Simulation summary

monoclinic As2Te3(100) covered by hexagonal Mg(10-10) by r2SCAN+rVV10 with HSE06 band edges (remark: this method failed a lab check: a barrier's change between two metals on one substrate) => electron barrier height 0.130 eV, hole barrier height 0.535 eV